Calculated properties

Y2BiO2 (yttrium bismuth oxide) (space group I4/mmm), at a (001) biaxial strain of -0.75%, indices referred to the ordered structure's axes by PBEsol → lattice parameter a 3.808 Å, lattice parameter c 13.41 Å [measured: unstrained Y2BiO2 (ThCr2Si2 type, I4/mmm): a = 3.873, c = 13.264 Å (polycrystal, nominal O content x = 1.6, excess interstitial O, powder XRD Rietveld)]